* Ge-I, sulfur–silicon complex (SGe–SiGe), at the measured lattice, charge +1, spin 1/2, about Cs symmetry, nucleus: Ge with 3 Ge at 2.42 Å, with the most spin: DD-PBE0 on HSE06 geometries net unpaired spin inside the atomic Voronoi polyhedron 0.416 electrons
* slab model of the orthorhombic Pca21 Hf0.5Zr0.5O2 (011) surface (free-standing, 8 cation layers), c-axis polarization, Hf and Zr occupying alternate planes, 1×2 lateral cell, adsorbed OH⁻ on the positive face and H⁺ on the negative face, each at a coverage of 3 per 75 Å²: LDA on r2SCAN+rVV10 geometries (remark: not checked against measurements; includes the effect of the field from its faces' net charge; it may have no barrier to the lower form; only metastable) surface excess energy per unit area relative to the parent crystal and gaseous H2O at 0 K, averaged over both sides 1.008 J/m², E_rel w.r.t. monoclinic P21/c bulk and H2O(g) at 0 K 338.0 meV per cation
* amorphous indium gallium zinc oxide with an atomic ratio of In:Ga:Zn = 2:1:3, Zn atom (bonded to 5 O; 3.17 Å from the defect) at interstitial H (charge -1; as H on metal; nearest metals In at 1.8 Å, Ga at 1.9 Å, Zn at 2.5 Å, Zn at 3.2 Å and In at 3.3 Å): LAK on r2SCAN geometries (remark: such values missed their lab check; a learned potential made the glass; usually not the lowest form at this charge; includes a lasting rearrangement of the glass) C_Q (e²qQ/h) of ⁶⁷Zn -25.4 MHz
* amorphous indium-gallium oxide (1:1 In:Ga), In atom (bonded to 6 O at 2.15 to 2.26 Å), defect-free, melt-quenched sample 6: HSE06 on r2SCAN geometries (remark: such values missed their lab check, which had only other elements; a learned potential made the glass) indium-115 quadrupolar coupling C_Q 220 MHz
* reaction Si3H8* → SiH3SiH2* + SiH3* on Si-terminated CoSi2(111) precovered with 2.7 Me-amd per nm², 1.49 nm² cell, Me-amd: N,N'-dimethylacetamidinate: rev-vdW-DF2 (remark: this method missed its lab check on clean surfaces' barriers; the layer has a lower arrangement that the search missed; the barrier may be too high, as the path starts above the reactants' lowest state; the layer rearranges into a higher form than its reference, and a lower one may exist; the clean surface's cell may differ in width) TS energy shift, covered minus clean surface, gas-referenced 0.50 eV
* S vacancy near the interface of amorphous SiO2 on monolayer MoS2, 1.5 Å into the monolayer MoS2 from interface 2, at a site bonded to 3 Mo, Fermi level at the VBM of monolayer MoS2, against orthorhombic S8: r2SCAN+rVV10 (remark: one site in one model; includes a wider rearrangement of the stack; not converged with the cell's size; the defect moves or rebonds away from this site; not checked against measurements) E^f (q = 0) 2.94 eV
* wurtzite GaN, calcium–cadmium complex (CaGa–CdGa), charge +1, spin 3/2, about C1 symmetry, nucleus: Ga with 4 N at 1.91 to 1.95 Å, 4.09 Å from the atom with the most spin: HSE06 (remark: a state with opposed spins is lower; the ground state is unsure) C_Q(⁶⁹Ga) -10.1 MHz, asymmetry parameter η 0.73, net unpaired spin inside the atomic Voronoi polyhedron -0.005 electrons, integrated s spin density inside the atomic PAW sphere -0.006 electrons, site-projected net spin of p character (PAW sphere) -0.010 electrons, d contribution to the site's PAW-sphere spin magnetisation 0.010 electrons
* alpha-quartz SiO2, phosphorus–tin complex (PSi–SnSi), net spin moment: 0 μB for charge +1, 1 μB for charge 0: DD-r2SCAN mass-weighted displacement ΔQ between charge states +1 and 0 6.89 amu^½ Å, largest atomic displacement between the +1 and 0 charge states 0.79 Å
* ferroelectric orthorhombic HfO2, aluminum–yttrium complex (AlHf–YHf), charge -1, spin 1/2, about C1 symmetry, nucleus: Y with 7 O at 2.13 to 2.56 Å, part of the defect, 2.56 Å from the atom with the most spin: PBEsol on HSE06 geometries (remark: this charge is never the stable one; the electron may be partly the host's own; the isotropic part lacks core polarization) A_iso(⁸⁹Y) 0.37 MHz, ⁸⁹Y dipolar hyperfine coupling constant T (A∥ = A_iso + 2T) -1.05 MHz
* B1 MgO, palladium-on-magnesium substitution (PdMg), charge -1, spin 1/2, about D4h symmetry, nucleus: Mg with 6 O at 1.92 to 2.13 Å, 4.3 Å from the atom with the most spin, mean of 2 alike: r2SCAN on HSE06 geometries (remark: the isotropic part lacks core polarization) isotropic part of the ²⁵Mg hyperfine tensor 0.67 MHz, anisotropic ²⁵Mg hyperfine coupling constant b (A∥ = a + 2b) -0.02 MHz
* metathesis reaction MoH2Cl3 + SiH4 → MoH3Cl2 + SiH3Cl in the gas phase: r2SCAN-D4 on a saddle from the learned potential OrbMol-v2 (remark: not checked against measurements; DFT didn't confirm this saddle) E_elec(TS) − E_elec(separated reactants) on the doublet surface 48.4 kJ mol⁻¹
* adsorbate-free monoclinic ZrO2(001) surface, ordered monolayer of the carboxylic acid C19H38O2 (R-COOH → RCOO* + H*, R = octadecyl, H* on a surface anion), Γ = 2.48 molecules nm⁻², 2/cell: rev-vdW-DF2 (remark: this kind of calculation missed its lab check; such changes were mostly too negative; the surface may rebuild to a lower form; includes a rearrangement of the surface) work function shift relative to the uncoated surface, from the vacuum potential step in the absence of band bending -1.26 eV
* adsorbed SiH2I2 on the silicon-terminated (111) surface of C54-phase TiSi2 already bearing 15.4 fluorine adatoms per square nanometer, supercell area of 1.36 nm²: r2SCAN+rVV10//rev-vdW-DF2 (remark: the same calculation in rev-vdW-DF2 missed its lab check on clean surfaces; the surface itself rearranges; the layer rearranges into a lower form than its reference; a pose with a barely broken bond is lower; an adsorbed state may be short-lived; it may split as it lands; the layer has a lower arrangement that the search missed; may include a further rebuilding of the surface; it binds differently on the clean surface) change in adsorption energy relative to the clean surface (positive = weaker binding) 0.04 eV
* perovskite SrZrO3 with 1 Mg for Sr in 8 formula units, stress-free, space group Pm, pseudocubic axes a ≤ b ≤ c, single domain at 0 K and fixed strain: PBEsol (remark: the same calculation in r2SCAN+rVV10 missed its lab check; the cell is polar, so this may be a frozen ferroelectric's response) lowest eigenvalue of ε(0) 29.4, intermediate principal component of the diagonalized static dielectric tensor 33.9, maximum static dielectric eigenvalue ε_max 34.9
* monoclinic-phase (001) HfO2 on top of a-SiO2, Hf atom (bonded to 6 O at 1.92 to 2.35 Å; 3.4 Å from the defect's centre; 1.2 Å into the monoclinic HfO2 from the interface) at an O vacancy (charge 0; 3.4 Å into the monoclinic HfO2 from the interface) in a stack: HSE06 ΔSCF (remark: atoms' shifts narrowly missed their lab check; one small model of the interface; the frozen core made Hf's shifts 21% too large in test molecules) defect-induced shift in the Hf 4f binding energy of the same atom -0.16 eV
* Zn diffusion along the Σ13 (320)[001] symmetric tilt grain boundary in fcc Cu: RPBE (remark: the same calculation in r2SCAN missed its lab check) Zn_Cu–V_Cu pair migration barrier along [001] 0.52 eV, Zn_Cu–V_Cu pair migration barrier along [2-30] 1.05 eV, barrier to zinc migration by an interstitial or interstitialcy mechanism along [001] 0.81 eV
* ZrSi2 (Cmcm), interstitial O, most stable site, O next to 1 Si and 1 Zr, O taken from O2 gas: PBEsol on rescaled r2SCAN geometries (remark: not checked against measurements) E_sol (no ZPE) -1.14 eV, dissolution energy with r2SCAN zero-point correction -1.10 eV
* ferroelectric o-phase (Pca21) HfO2 (001) layer between two grounded Zr (0001) contacts, single-domain film of 8 cation planes, atomically sharp contacts to hcp zirconium strained to match it, polarization with respect to the cubic fluorite phase: PBEsol with a finer k-mesh on r2SCAN+rVV10 geometries (remark: the same calculation in r2SCAN+rVV10 missed its lab check; the electrode is strained by up to 7.1%; an electrode reconstructed; includes any change in the interface's bonding) Φ_n(P away from electrode) − Φ_n(P toward electrode) -0.23 eV
* Ru(0001) (clean surface), O atom (bonded to N, and to Ru of the surface) of intact adsorbed Co(CO)3(NO), adsorbed at an areal density of 0.99/nm²: r2SCAN ΔSCF on r2SCAN+rVV10 geometries (remark: not checked against measurements; partly dissociated, with a bond stretched by over 18%) O 1s binding energy shift relative to O bonded to N in gas-phase Co(CO)3(NO) (work function of the adsorbate-free surface added) -4.65 eV, O 1s BE shift, initial-state part (adsorbate-free surface WF added, reference: O bonded to N in gas-phase Co(CO)3(NO)) -1.59 eV, O 1s BE shift due to final-state effects, referenced to O bound to N in Co(CO)3(NO) vapor (WF of the adsorbate-free surface added to the BE) -3.06 eV
* substitutional N on the O site in amorphous Ga-Zn-O (Ga:Zn = 5:1), site-averaged: HISS (remark: a learned potential made the glass; not checked against measurements, and a related check on crystals missed) reaction energy E_r for occupying the vacant O site from ½N2 (charge state going from 0 to -1, electron chemical potential at the CBM, negative if downhill) -1.21 eV
* alpha-Al2O3, chlorine–zinc complex (ClO–ZnAl), ground-state configuration in each charge state: HSE06 (remark: the supercell may bias an open shell's anisotropy; not checked against measurements) linear strain dependence of the formation energy under in-plane biaxial tension on (001), defect charge +1, Fermi level pinned at the valence band edge -370 meV/%, lowest slope of formation energy vs. tensile strain among defect orientations, uniaxial stress along [100], charge +1, Fermi level at the valence band maximum -142 meV/%, strain coefficient of the formation energy (tension positive) for uniaxial loading along [100] with free lateral relaxation, most positive over orientations, charge +1, Fermi level at E_V -116 meV/%
* bare β-Ga2O3(010), ordered monolayer of the thiol C6H6S (R-SH → RS* + H*, R = phenyl, H* on a surface anion), Γ = 4.37 molecules nm⁻², 3/cell: optB88-vdW on rev-vdW-DF2 geometries (remark: not checked against measurements; the uncoated surface has a lower, rebuilt form) reaction energy per molecule relative to the uncoated surface and gas-phase molecules (negative = favorable) -2.35 eV
* amorphous In-Zn oxide (In:Zn = 5:1), O atom (bonded to 3 In; 3.97 Å from the defect) at interstitial H (charge +1; as a hydroxyl; nearest metals Zn at 2.4 Å, In at 2.6 Å, In at 2.7 Å, In at 3.0 Å and In at 3.1 Å): HSE06 on r2SCAN geometries (remark: such values missed their lab check; a learned potential made the glass) C_Q (e²qQ/h) of ¹⁷O -5.24 MHz
* zinc-blende GaAs (F-43m), Sn on Ga's site next to a vacancy of Ga, net spin 2 μB at charge 0 and 1 μB at charge -1: HSE06 (remark: such values missed their lab check) Franck–Condon relaxation energy in charge state 0 after a vertical transition from charge state -1 0.13 eV, mean number of phonons emitted (Huang–Rhys factor) on relaxing in charge state 0 from the charge -1 geometry 12, effective phonon energy ħΩ in charge state 0, along the 0/-1 configuration coordinate 9 meV, Franck–Condon relaxation energy in charge state -1 after a vertical transition from charge state 0 0.14 eV, mean number of phonons emitted (Huang–Rhys factor) on relaxing in charge state -1 from the charge 0 geometry 11, effective phonon energy ħΩ in charge state -1, along the 0/-1 configuration coordinate 12 meV
* gas-phase dissociative ionization e⁻ + YH(NMe2)2 → YH(NMe2) + NMe2⁺ (rearranged) + 2 e⁻: CCSD(T)//ωB97X-D3(BJ) (remark: not checked against measurements) thermodynamic threshold (T = 0 K) 9.52 eV
* H_i near the interface between amorphous SiO2 and β-Ga2O3(-201), 1.6 Å deep in the amorphous SiO2 measured from interface #2, number of bonds: 1 to O for charge +1 e, 1 to Ga for charge -1 e: HSE06 (remark: one site in one model; the H stays a proton, with its electrons on the stack's own atoms) integrated spin density in charge state 0 1 μB, length of the shortest bond formed by the H atom, with O, charge state 0 1.039 Å, IAO partial charge on H (charge state 0) 0.33 e, max. Hirshfeld spin per atom (Ga, q = 0) 0.42 μB
* tetragonal GeO2, aluminum–gallium complex (AlGe–GaGe), charge -1, spin 1/2, about Cs symmetry, nucleus: Ga with 6 O at 1.89 to 2.05 Å, part of the defect, 2.05 Å from the atom with the most spin: HSE06 (remark: the isotropic part lacks core polarization) ⁶⁹Ga isotropic hyperfine coupling -37.9 MHz, ⁶⁹Ga anisotropic hyperfine parameter b (A∥ = a + 2b) -0.62 MHz
* amorphous indium gallium zinc oxide with an atomic ratio of In:Ga:Zn = 3:2:1, O atom (neighbours Ga at 1.86 Å (which has 4 O), Ga at 1.88 Å (4 O), In at 2.07 Å (5 O)), defect-free, melt-quenched sample 2, broadened by 1 eV, energy scale aligned to the experimental peak of ZnO: r2SCAN with half a core hole (remark: such values missed their lab check; a learned potential made the glass) O K-edge absorption onset at a cross section of 0.25 Mb 532.74 eV, O K-edge absorption centroid position in the 528–548 eV window 539.03 eV, energy position of peak 1 of 3 in the O K-edge X-ray absorption near-edge structure 537.1 eV, energy of the 2nd of 3 peaks in the O K-edge XANES 539.0 eV, O K-edge XAS peak energy E_peak (3rd of 3) 545.9 eV
* Mo(110) (clean surface), surface Mo atom (bonded to 10 Mo, and to O and C of the adsorbate; level with the adsorbate-free surface's top heavy atom; one of 2 alike) beside intact adsorbed Co(CO)3(NO), adsorbed at an areal density of 0.89/nm²: RPBE ΔSCF on r2SCAN+rVV10 geometries (remark: its lab check passed, but had no case like this) Mo 3d5/2 binding energy (referenced to the Fermi level, calibrated to one measured line) 227.84 eV, Mo 3d5/2 relative binding energy (substrate line set to zero) -0.06 eV
* cubic rocksalt (B1) ZnO with lithium and scandium substituting 16.7% and 16.7% of the cations, respectively, cell and ions relaxed to zero stress, single Zn32Li8Sc8O48 SQS cell: HSE06 on r2SCAN+rVV10 geometries (remark: not checked against measurements) VBM relative to wurtzite, aligned at the anions -0.13 eV, ΔCBM vs. wurtzite, anion alignment 0.57 eV
* the reaction Hf(CH3O)(MeCp)(CH3)* → Hf(CH3O)(CH3)* + (MeCp)* on Hf/N-terminated HfN(100): rev-vdW-DF2 (remark: this method puts whole depositions too far uphill) Δ_rE for separately adsorbed species 0.64 eV
* (110) surface of MgF2, ligand transfer F* + B(CH3)3 → CH3* + BF(CH3)2, which hands CH3 to a top Mg atom (originally bonded to 5 F), 1.58 nm² supercell: rev-vdW-DF2//r2SCAN+rVV10 (remark: not checked against measurements) adsorption energy before reaction (negative if bound) -0.62 eV, reaction energy to the adsorbed products, referenced to the separated reactants, excluding desorption 1.32 eV, overall reaction energy for the lowest-energy surface structure found, separated reactants to separated products 1.89 eV